With ωB97X-D3(BJ), we obtain for the silyl-transfer reaction Ta(CH$_3$)$_3$Cl$_2$ + SiH$_4$ → Ta(SiH$_3$)(CH$_3$)$_2$Cl$_2$ + CH$_4$ in the gas phase a d(Ta-C) for the reacting bond of reactant 1 of 2.14 Å, a Mayer bond index for the Ta-C bond that reacts in the first reactant of 1.10, an atomic charge of Ta in the first reactant from Hirshfeld population analysis of 0.68 e, a length of the hydrogen–silicon bond that reacts in the second reactant of 1.48 Å and a Mayer bond order of the reacting H-Si bond in the second reactant of 0.96.

With ωB97X-D3(BJ), we obtain for the gas-phase ligand-exchange reaction TaI$_5$ + Al(C$_2$H$_5$)$_3$ → Ta(C$_2$H$_5$)I$_4$ + Al(C$_2$H$_5$)$_2$I a distance between the newly bonded Ta and C atoms in the first product of 2.14 Å, a BO_Mayer(Ta–C) of the new bond in product 1 of 1.07, a Hirshfeld charge of Ta in the first product of 0.43 e, an Al-I bond length in the second product (bond formed by the reaction) of 2.47 Å, a MBO of the newly formed Al–I bond in product 2 of 1.15 and a q$_{Hirshfeld}$(Al) in product 2 of 0.51 e.

With ωB97X-D3(BJ), we obtain for gaseous TaMeCl2⁻ (doublet, anion of: dichloro(methyl)tantalum) (remark: a ground state's spin is unsure) a Ta–C interatomic distance of 2.161 Å, a distance from the Ta centre to the nearest ligand Cl atom of 2.335 Å, a longest center-to-ligand Ta–Cl distance of 2.383 Å, a minimum bond angle θ(C–Ta–Cl) of 92 °, a largest carbon–tantalum–chlorine bond angle of 126 ° and a ∠Cl–Ta–Cl of 142 °.